DFT results

crystal; symmetry; system; functional; remark; result
orthorhombic strontium aluminum carbide SrAl2C2; Pnma; -; r²SCAN; -; K_0 123 GPa
GaSeBr; R3m; (01-15) surface; r²SCAN+rVV10; may be polar; surface energy 0.59 J/m2
triclinic Tl13Sb5O2; P-1; -; r²SCAN+rVV10; -; K_0 24 GPa
Na2Al2Si2Te2Se5S; P1; -; HSE; -; calculated bandgap 2.66 eV